First-principles data

| Compound | Space group | Case | Theory | Remark | Result |
|---|---|---|---|---|---|
| Cu₂GeSe₃ | Cm, No. 8 | substitutional Sb impurity at the Ge site (Sb_Ge), 1 in 5 | DFT (PBEsol) | doubtful: it includes the strain energy of another functional's geometry | substitution energy 0.66 eV |
| Sc4InN5 | I4/mmm | - | PET-OMat-S+D3(BJ) (machine-learned potential) | - | lowest optical phonon at the zone centre (negative if imaginary) 110.1 cm⁻¹ |
| CsRbPt₃S₄ | Fmm2, No. 42 | - | DFT (PBEsol) | - | density 6.698 g/cm³; mean distance to the nearest neighbour 2.624 Å; lattice constant a 6.401 Å; lattice constant b 10.87 Å; lattice constant c 13.28 Å; mean distance from Cs to its 17 nearest neighbours 3.796 Å |
| AlB2-type MgB₂ | - | substitutional Al impurity at the B site (Al_B), 1 in 16 | r2SCAN meta-GGA | doubtful: it includes the strain energy of another functional's geometry | substitution energy 2.80 eV |
| MnNiP₂S₆ | C2, No. 5 | - | DFT (PBEsol) | - | largest spin moment on one atom 3.970 μB |
| Zn₃S₂Se | P2₁, No. 4 | substitutional As impurity at the S site (As_S) (site 1 of 2), 1 in 8 | SCAN | doubtful | net spin moment of the cell 0.333 μB; largest spin moment on one atom 0.086 μB |
| CuAu-I AlInAs₂ | - | - | DFT (PBE) | - | lattice constant a 4.202 Å; lattice constant c 5.951 Å |
| BaHfZn₂ | P4/mmm, No. 123 | substitutional Zr impurity at the Hf site (Zr_Hf), 1 in 8 | DFT (PBEsol) | - | lattice constant a 3.434 Å; lattice constant c 7.677 Å; mean distance from the doped site to its 8 nearest neighbours 2.830 Å; change in volume per atom 0.292 % |
| InSb₂Se₄Br | C2/m, No. 12 | - | MACE-MPA-0+D3(BJ) (machine-learned potential) | - | energy of formation -0.50 eV per atom |
| BP | R-3m | (11-20) surface, 8.1 Å film | DFT (PBEsol) | - | ionization potential 5.37 eV |
| Hf₄Co₇Ge₆ | Im-3m, No. 229 | - | r2SCAN meta-GGA | - | density of states within about 0.4 eV of the Fermi level 0.395 states/eV per atom |
| Sn₄S₃Se | Pm, No. 6 | nanosheet, 1 layer | rev-vdW-DF2 | - | mean distance to the nearest neighbour 2.648 Å; height between the outermost atoms 8.502 Å; lattice constant a 4.087 Å; lattice constant b 4.335 Å |
| Bi₃SbTe₆ | Cm, No. 8 | nanosheet, 2 layers | r2SCAN+rVV10 | - | calculated smallest direct gap 0.677 eV |
| SnGeS4 | P3m1 | neutral Ge interstitial, 24-atom cell, from the pure elements | SevenNet-0 (machine-learned potential) | doubtful: it includes the strain energy of another functional's geometry | defect formation energy 0.37 eV |
| SnSi2CGe2 | Imm2 | neutral Si vacancy (next to 4 Ge), 30-atom cell | DFT (PBE) | - | density of states within about 0.4 eV of the Fermi level 0.204 states/eV per atom |
| In₃Ga₂P₃SbAs | Pm, No. 6 | - | rSCAN | - | calculated band gap 0.00 eV |